Computed values

orthorhombic AgAl (space group Cmcm) by DFT (LDA) (remark: doubtful) -> average Fermi velocity 10.74 10⁵ m/s
trigonal NiAuBi$_{2}$ (space group P$\bar{3}$m1) by DFT (LDA) (remark: doubtful) -> average Fermi velocity 6.463 10⁵ m/s
LaCuTe (space group P-6m2) by SG4 (remark: doubtful) -> average Fermi velocity 3.387 10⁵ m/s
MgScZnPt (space group P4mm) by DFT (r2SCAN) (remark: doubtful) -> average Fermi velocity 5.624 10⁵ m/s
rhombohedral LaCu (space group R$\bar{3}$m), at the lattice parameters of SrCu by DFT (PBEsol) (remark: doubtful) -> average Fermi velocity 2.577 10⁵ m/s, direction-averaged Drude plasma frequency 2.558 eV, Drude plasma frequency for light polarized in the basal plane 2.782 eV
WAl2Cu (space group P4/mmm) by SG4 (remark: doubtful) -> average Fermi velocity 5.866 10⁵ m/s
cubic AuSnBi (space group F$\bar{4}$3m) by TM -> average Fermi velocity 7.365 10⁵ m/s
Zr2AgCd (space group P4/mmm), on the lattice of Zr2AgZn by AM05 -> average Fermi velocity 4.117 10⁵ m/s
hexagonal RhIn (space group P6$_{3}$/mmc), at the lattice parameters of PdIn by rSCAN (remark: doubtful) -> average Fermi velocity 2.385 10⁵ m/s
tetragonal La$_{2}$RhPd (space group P4/mmm) by rSCAN (remark: doubtful) -> average Fermi velocity 5.184 10⁵ m/s
InAlZn2 (space group P4/mmm) by DFT (r2SCAN) (remark: doubtful) -> average Fermi velocity 11.10 10⁵ m/s
Sr2AgCu (space group R3m) by DFT (PBEsol) (remark: doubtful) -> average Fermi velocity 4.497 10⁵ m/s, intraband plasma energy for polarisation parallel to the c axis 3.894 eV, c-axis resistivity–mean free path product 19.90 10⁻¹⁶ Ω m²
hexagonal YO (space group P6$_{3}$/mmc) by hybrid DFT (HSE06) (remark: doubtful) -> average Fermi velocity 5.991 10⁵ m/s
tetragonal ZrCdGa$_{2}$ (space group P4/mmm) by DFT (r2SCAN) (remark: doubtful) -> average Fermi velocity 8.031 10⁵ m/s
cubic Ca$_{3}$Mg (space group Pm$\bar{3}$m) by DFT (r2SCAN) (remark: doubtful) -> average Fermi velocity 3.722 10⁵ m/s
cubic CuAg$_{3}$ (space group Pm$\bar{3}$m), at the lattice parameters of PdAg$_{3}$ by rMS-RPBEl (remark: doubtful) -> average Fermi velocity 9.827 10⁵ m/s
rhombohedral La$_{2}$GaSe (space group R$\bar{3}$m) by SOGGA (remark: doubtful) -> average Fermi velocity 3.809 10⁵ m/s
NiAs-type TiSe, (11$\bar{2}$0) in-plane biaxial strain of +1% by DFT (PBEsol) (remark: doubtful) -> average Fermi velocity 2.449 10⁵ m/s
tetragonal ordered W$_{0.5}$Mo$_{0.5}$Pt (space group P4/mmm), at the lattice parameters of WMoRh$_{2}$ by DFT (r2SCAN) (remark: doubtful) -> average Fermi velocity 3.848 10⁵ m/s
tetragonal InAs (space group P4/nmm) by MS-PBEl -> average Fermi velocity 4.499 10⁵ m/s
cubic Ti$_{3}$In (space group Pm$\bar{3}$m) by revTPSS (remark: doubtful) -> average Fermi velocity 2.018 10⁵ m/s
tetragonal Hf$_{2}$MnRh (space group P4/mmm), +1.6% axial strain along [110] at fixed cross-section by hybrid DFT (HSE06) (remark: doubtful) -> average Fermi velocity 4.702 10⁵ m/s
tetragonal V$_{2}$RhGa (space group P4/mmm) by WC (remark: doubtful) -> average Fermi velocity 3.022 10⁵ m/s
cubic MgYAuGa (space group F$\bar{4}$3m), +2% axial strain along [110] at fixed cross-section by DFT (LDA) -> average Fermi velocity 8.298 10⁵ m/s, E$_{strain}$ 3.173 meV/atom, σ$_{uniaxial}$ (tensile > 0) 2.643 GPa
tetragonal RuPtGa$_{2}$ (space group P4/mmm) by MS1 (remark: doubtful) -> average Fermi velocity 6.494 10⁵ m/s
Ti3Pd (space group I4/mmm) by rev-vdW-DF2 -> average Fermi velocity 1.836 10⁵ m/s
tetragonal Y$_{2}$PtNi (space group P4/mmm) by rev-vdW-DF2 (remark: doubtful) -> average Fermi velocity 5.911 10⁵ m/s
tetragonal LaTi$_{2}$Zn (space group P4/mmm), at the lattice parameters of LaSc$_{2}$Zn by MS-PBEl -> average Fermi velocity 1.715 10⁵ m/s
trigonal AgInS$_{2}$ (space group P3m1), at the lattice parameters of AgInSe$_{2}$ by DFT (PBEsol) -> average Fermi velocity 2.705 10⁵ m/s, direction-averaged Drude plasma frequency 1.858 eV, Drude plasma frequency for light polarized in the basal plane 2.203 eV, intraband plasma energy for polarisation parallel to the c axis 0.803 eV, product of resistivity and electron mean free path, averaged over directions 55.81 10⁻¹⁶ Ω m², basal-plane ρλ 39.27 10⁻¹⁶ Ω m²
L12 PtPd3 (space group Pm-3m) by DFT (r2SCAN) (remark: doubtful) -> average Fermi velocity 2.624 10⁵ m/s
vulcanite CuTe (space group Pmmn), +4.5% biaxial strain in the (001) plane, other dimensions held by r²SCAN+rVV10 -> average Fermi velocity 6.413 10⁵ m/s, E$_{strain}$ 25.02 meV/atom, ⟨σ$_{∥}$⟩ (tension positive) 3.450 GPa
La2CoGa (space group R3m) by r²SCAN+rVV10 -> average Fermi velocity 2.234 10⁵ m/s